KBa3Ta4O12 [Im-3m] by r2SCAN → smallest unscreened plasma frequency for any polarisation direction 4.31 eV, highest Drude plasma frequency along any direction 4.31 eV, plasma frequency along the a axis 4.31 eV, ħω_p,b 4.31 eV, plasma frequency along the c axis 4.31 eV, root-mean-square band velocity at EF 6.81 10⁵ m/s
WRh2 [Cmcm] by r2SCAN → smallest unscreened plasma frequency for any polarisation direction 3.85 eV, highest Drude plasma frequency along any direction 5.87 eV, plasma frequency along the a axis 3.85 eV, ħω_p,b 4.22 eV, plasma frequency along the c axis 5.87 eV, root-mean-square band velocity at EF 4.02 10⁵ m/s
Mg2IrAg [Fm-3m] by r2SCAN → smallest unscreened plasma frequency for any polarisation direction 6.39 eV, highest Drude plasma frequency along any direction 6.39 eV, plasma frequency along the a axis 6.39 eV, ħω_p,b 6.39 eV, plasma frequency along the c axis 6.39 eV, root-mean-square band velocity at EF 8.65 10⁵ m/s
NiNb4Te4 [Pbam] by r2SCAN+rVV10 → smallest unscreened plasma frequency for any polarisation direction 0.56 eV, highest plasma frequency ωp in any direction 3.00 eV, root-mean-square band velocity at EF 2.36 10⁵ m/s, bulk resistivity times mean free path, ρ0λ 39.9 10⁻¹⁶ Ω m², resistivity × electron MFP, best axis 14.8 10⁻¹⁶ Ω m², highest ρλ among the transport axes 299.1 10⁻¹⁶ Ω m²